With RPBE + defect scattering theory, we obtain for Pt on Al's site in Pt2Al3 (space group P-3m1) (the 1a Al site) (remark: not checked against measurements; spin-orbit coupling would change it) an orientationally averaged specific residual resistivity (dilute limit) of 23.1 μΩ cm per at.%.
With harmonic transition-state theory on rev-vdW-DF2, we obtain for the reaction CHCCCHCHC* → CCHCHC* + CHC* on Ir(211) (remark: this method missed its lab check on barriers) a decadic logarithm of the forward rate coefficient in s⁻¹ at 200 °C of 2.2, a decadic logarithm of the forward rate coefficient in s⁻¹ at 300 °C of 4.1, a decadic logarithm of the forward rate coefficient in s⁻¹ at 400 °C of 5.4 and a 300 °C reverse rate constant per site at unit coverages, log10(k/s⁻¹) of -0.3.
With RPBE//r2SCAN+rVV10, we obtain for the etch step H2O2(g) → H2O (near the surface, with no covalent bond to it) + O (on the site's own Si and its neighbour Si), with the surface's Si-Si (the named bond) parted (the first reaction of H2O2 near the Si-Si dimer bond of (*O)(*Si)(*SiH)SiH; O inserted in one of its back bonds) on Si(100)-(2×1), with one H on each dimer atom (1.18 nm² cell) (remark: r2SCAN+rVV10 missed its lab check on barriers; another bond may react more easily) an energy barrier from the adsorbed state of 0.48 eV, a transition state energy with respect to the separated reactants of 0.56 eV, a reverse barrier of 5.43 eV and an overall activation barrier (maximum energy increase from any state to a subsequent one) of 0.56 eV.
With r²SCAN, we obtain for Ga diffusion along the Σ7 (321)[-111] symmetric tilt grain boundary in fcc Al (remark: this method missed its lab check) a diffusion activation energy along [-111], including any defect formation of 0.91 eV and a diffusion activation energy along [1-45], including any defect formation of 0.91 eV.